DFT results

[DFT (PBEsol)] CsTlBr2 (P-3m1): volume = 40.5 Å³ per atom
[DFT (PBE)] Bi2Ga4PSb (I-42m, tetragonal), [001] axis strained uniaxially by +4.5%: volume = 29.6 Å³ per atom